Calculated properties

ordered Cd₀.₅Hg₀.₂₅Zn₀.₂₅Te (Pm) by r²SCAN+SOC (remark: doubtful: it includes the strain energy of another functional's geometry) -> enthalpy of mixing ΔH_mix from the Pm end members Cd₃ZnTe₄ and Hg₃ZnTe₄ 1.968 meV atom⁻¹